A surface Hf atom (bonded to 6 O, and to F of the adsorbate; 3.3 Å below the adsorbate-free surface's top heavy atom) beside intact adsorbed SF4 on non-crystalline HfO2 carrying 6.7 OH per nm² of surface (areal coverage of 0.84 per square nanometer) was studied in PBEsol ΔSCF on r2SCAN+rVV10 geometries (remark: its lab check passed, but had no case like this; one small patch, and a learned potential made the glass; less sure for a transition metal in a compound), where its ΔBE(Hf 4f7/2) vs. the substrate peak equals 0.33 eV.